Within DFT (LDA), ordered Cd0.25Mg0.75O (Cmmm) (remark: doubtful) is found to have a directionally averaged hole effective mass (harmonic mean) of 1.289 m₀.
Within DFT (LDA), BaTa2S6 (P-31m) is found to have a directionally averaged hole effective mass (harmonic mean) of 0.515 m₀, an elastic constant C11 of 97.31 GPa, an elastic constant C12 of 59.61 GPa, an elastic constant C13 of 25.84 GPa and an elastic constant C33 of 45.52 GPa.
Within MS-PBEl, Be2Mg2STe3 (Pmm2) is found to have a directionally averaged hole effective mass (harmonic mean) of 0.452 m₀.
GaAlPSb (R3m) was studied in DFT (r2SCAN), where its directionally averaged hole effective mass (harmonic mean) equals 0.170 m₀.
ordered Ga0.8Al0.2P (I-4m2) was studied in DFT-PBEsol, where its directionally averaged hole effective mass (harmonic mean) equals 0.234 m₀, its G_VRH equals 51.41 GPa, its Hill Young's modulus EH equals 128.5 GPa, its elastic constant C11 equals 163.5 GPa and its elastic constant C12 equals 31.47 GPa.
NaCu2AsTe4 (I-42m) was studied in MS-B86bl (remark: doubtful: the gap is so narrow that the bands may be inverted), where its directionally averaged hole effective mass (harmonic mean) equals 0.476 m₀.
Rb2CaBr2I2 (I4/mmm) was studied in r2SCAN+D3(BJ) (remark: doubtful), where its directionally averaged hole effective mass (harmonic mean) equals 1.684 m₀.
BiSb3S4Te2 (Pm) was studied in HSE06+D3(BJ) (remark: doubtful), where its directionally averaged hole effective mass (harmonic mean) equals 0.365 m₀.